DFT results

double perovskite Ca<sub>2</sub>MgWO<sub>6</sub>(001) slab, terminated by a half layer of Ca<sub>2</sub>O<sub>2</sub> over 2 O
functional: r²SCAN
calculated gap at face: 3.51 eV

ordered In<sub>0.25</sub>Al<sub>0.75</sub>N (Cm, no. 8), N interstitial
functional: r²SCAN with HSE06 band edges
unpaired electrons (charge +2): 1
unpaired electrons (charge +1): 2
unpaired electrons (charge 0): 1
unpaired electrons (charge -1): 0.00

SrZn<sub>2</sub>(AsO<sub>4</sub>)<sub>2</sub> (P2<sub>1</sub>/c, no. 14), Zn-site Li, site 4e at 0.43 0.07 0.72
functional: r²SCAN with HSE06 band edges
remark: further charges may be stable
transition level above valence band (0/-1): 1.85 eV
transition level below conduction band (0/-1): 3.22 eV

B2SeS2 (I41md), (110) surface, ending in BS over Se
functional: r²SCAN
outer atoms move out from slab middle (B): -0.50 Å
outer atoms move out from slab middle (S): 0.02 Å

MgInAlTe<sub>4</sub> (I-4, no. 82), Al vacancy, in the growth that favours it most
functional: r²SCAN+rVV10 with HSE06 band edges
formation energy with Fermi level in mid gap: 1.97 eV

Ag2CuFeF7 (C2/c), (11-1) surface, ending in 2 F over F, from the bulk band edges
functional: HSE06
electron affinity: 4.6 eV

Na<sub>2</sub>CN<sub>2</sub>(001) slab (C2/m, no. 12), terminated by Na over N
functional: r²SCAN
outer atoms move out from slab middle (Na): -0.07 Å

SmBO<sub>3</sub>(010) slab (P-1, no. 2), terminated by O over O and SmB
functional: r²SCAN
surface energy: 0.8 J/m²

Mg<sub>3</sub>WO<sub>6</sub>(11-20) slab (R-3, no. 148), terminated by O over Mg, from the bulk band edges
functional: r²SCAN
ionization energy: 7.2 eV

SnSO<sub>4</sub>(001) slab (Pnma, no. 62), terminated by O over O and S, from the bulk band edges
functional: r²SCAN+rVV10
ionization energy: 7.7 eV

Ba2YTaO6 (Fm-3m), O vacancy
functional: r²SCAN with HSE06 band edges
remark: further charges may be stable; The perfect crystal gains by a distortion that a defect or a carrier set off in another calculation, so it is probably unstable at 0 K, and these numbers are for the undistorted form
unpaired electrons (charge +2): 0.00
unpaired electrons (charge +1): 1
unpaired electrons (charge 0): 0.00

Ba3SrZn2W2O12 (R3m), Ba vacancy, site 3a at 0 0 0.25
functional: r²SCAN with HSE06 band edges
transition level above valence band (+2/-2): 1.04 eV
transition level below conduction band (+2/-2): 3.44 eV

CuAl<sub>x</sub>Ga<sub>1−x</sub>S<sub>2</sub> (x = 0.75) (I-42d, no. 122), randomly mixed alloy
functional: r²SCAN
mixing energy: 0.5 meV/atom
interaction parameter: 0.011 eV per shared site
density: 3.73 g/cm³
volume above Vegard's law: 0.0 %

In<sub>x</sub>Ga<sub>1−x</sub>Se (x = 0.896) (P6<sub>3</sub>/mmc, no. 194), randomly mixed alloy
functional: HSE06
calculated band gap: 1.3 eV

SrTi4O8 (P-1), (100) surface, ending in 2 O over 2 Ti, from the bulk band edges
functional: r²SCAN+U
electron affinity: 4.4 eV

Sr<sub>6</sub>YAl(BO<sub>3</sub>)<sub>6</sub> (R-3, no. 148), Sr-site Li, in the growth that favours it most
functional: r²SCAN with HSE06 band edges
remark: further charges may be stable
formation energy with Fermi level at valence band top (charge 0): 1.85 eV
formation energy with Fermi level at valence band top (charge -1): 3.54 eV

Tm<sub>6</sub>Cu<sub>16</sub>Al<sub>7</sub> (Fm-3m, no. 225), palladium dissolved at low concentration
functional: r²SCAN
remark: it replaces Cu; with a chemical potential of -0.22 eV for the replaced atom
heat of solution from its element: -1.24 eV

BaCaCuO<sub>3</sub> (Immm, no. 71), randomly mixed alloy
functional: HSE06
calculated band gap: 2.8 eV

Na<sub>2</sub>Ba<sub>2</sub>UO<sub>2</sub>S<sub>4</sub> (P-1, no. 2), O vacancy, in the growth that favours it most
functional: r²SCAN with HSE06 band edges
remark: further charges may be stable
formation energy with Fermi level at valence band top (charge +2): -0.34 eV
formation energy with Fermi level at valence band top (charge +1): 0.12 eV
formation energy with Fermi level at valence band top (charge 0): 1.60 eV

ScRhGa<sub>2</sub>(021) slab (Cmcm, no. 63), terminated by Sc over Ga
functional: r²SCAN
tensile surface stress averaged over directions: 0.7 N/m

CuGa<sub>x</sub>B<sub>1−x</sub>S<sub>2</sub> (x = 0.875) (I-42d, no. 122), randomly mixed alloy
functional: r²SCAN
mean nearest neighbour distances (Ga–S): 2.29 Å
mean nearest neighbour distances (B–S): 1.99 Å

Tm2Pt (Pnma), (001) surface, ending in Tm over Pt
functional: r²SCAN
surface energy: 1.1 J/m²

La<sub>2</sub>Pd<sub>2</sub>O<sub>5</sub> (P4<sub>2</sub>/m, no. 84), La-on-Pd antisite, in the growth that favours it most
functional: r²SCAN with HSE06 band edges
remark: further charges may be stable
formation energy with Fermi level in mid gap: 2.17 eV

NiUSe<sub>3</sub>(101) slab (Pnma, no. 62), terminated by 2 Se over U
functional: r²SCAN
tensile surface stress averaged over directions: 0.3 N/m